Calculated properties

The Pt-C complex (substitutional Pt and off-center substitutional C on two Ni sites) in nickel monosilicide (NiSi) (space group Pnma, #62) (MnP type structure, 96-site supercell, 3.47 Å apart, on lattice sites 3.34 Å apart, sharing 1 host neighbour, C beside 4 Si and 1 Ni) was studied in r²SCAN, where its shortest C-Si distance equals 1.88 Å and its displacement of C off the lattice site equals 0.92 Å.
Within HSE06-D3(BJ)//r2SCAN+rVV10, the etch step *Zr + *OH + HF(g) + HF(g) → *Zr-F + HF(g) + H2O(g) (HF turning OH into H2O, with a second HF as the proton's relay) on hydroxylated ZrO2(-111) (monoclinic) bearing 2.3 terminal OH/nm², 2.3 bridging OH/nm² and 2.3 H2O/nm² (1.33 nm² cell) (remark: not checked against measurements; a higher saddle may lie on the way; a lower path may exist; the saddle covers only a later part of the step) is found to have an activation barrier (from the start of the path) of 0.31 eV, a transition-state energy (relative to the separated reactants) of -1.59 eV and an overall barrier (largest rise from any state to a later one, desorption included) of 1.43 eV.
An ordered monolayer of the thiol C11H24OS (R-SH → RS* + ½ H2, R = 11-hydroxyundecyl) on bare RuAl(110) (3.19 molecules per nm², 2 per cell) was studied in BEEF-vdW on rev-vdW-DF2 geometries (remark: not checked against measurements; r2SCAN+rVV10's magnetism here may be an artefact), where its reaction energy per molecule (from the uncoated surface and the gas, negative if favourable) equals -2.35 eV and its work function of the uncoated surface equals 4.91 eV.
Ti_Ta at the 71° mixed 1/2⟨111⟩ dislocation in tantalum (Ta) (space group Im-3m, #229) (Burgers vector 1/2⟨111⟩, line along ⟨111⟩, glide plane (110), one defect per 8.5 Å of line) was studied in r2SCAN on PBEsol geometries (remark: this method missed its lab check), where its binding energy to the dislocation (positive if they attract) equals 0.36 eV.